Hf7ZrN8 (space group P-6m2), -2% biaxial strain in the (10-10) plane
functional: DFT (PBEsol)
computed VBM–CBM gap: 0.00 eV